Calculated properties

crystal & symmetry & functional & result \\
\hline
Sr3CdBr8 & C222, No. 21 & r²SCAN+rVV10 shifted to the HSE06 gap & refractive index along the a axis at 589 nm 1.75; real part of the refractive index for E ∥ b at 589 nm 1.76; index of refraction along c at a wavelength of 589 nm 1.77 \\
Rb4ZnH6 & Cm, No. 8 & r²SCAN shifted to the HSE06 gap & n(589 nm) at 20° from c 1.67; real part of the refractive index for E ∥ b at 589 nm 1.68; principal refractive index at 589 nm (11° from a) 1.70 \\
Ac3Al2TiO9 & C2/m, No. 12 & r²SCAN+U shifted to the HSE06 gap & refractive index at 589 nm nearly normal to the ab plane 2.09; principal refractive index at 589 nm (6° from a) 2.09; real part of the refractive index for E ∥ b at 589 nm 2.10 \\
GdTlPo2 & R-3m & r²SCAN+rVV10 shifted to the HSE06 gap & RI at 589 nm (polarization ⊥ c) 4.19; index of refraction along c at a wavelength of 589 nm 4.14 \\
NiSn3F9 & Cc, No. 9 & r²SCAN+U shifted to the HSE06 gap & n(589 nm) at 3° from c 0.22; refractive index at 589 nm nearly parallel to a* 1.81; real part of the refractive index for E ∥ b at 589 nm 1.98 \\
K3Na3HgF8 & R-3m & r²SCAN shifted to the HSE06 gap & RI at 589 nm (polarization ⊥ c) 1.44; index of refraction along c at a wavelength of 589 nm 1.43 \\
C10H14Cd2Cl4CuN4O8 & P-1, No. 2 & r²SCAN+rVV10 shifted to the HSE06 gap & n(589 nm) at 58° from c 1.52; n(589 nm) at 34° from c 1.75; principal refractive index at 589 nm (45° from a) 1.79 \\
Fr3Cu3As2 & R-3m, No. 166 & r²SCAN+rVV10 shifted to the HSE06 gap & RI at 589 nm (polarization ⊥ c) 3.15; index of refraction along c at a wavelength of 589 nm 2.94 \\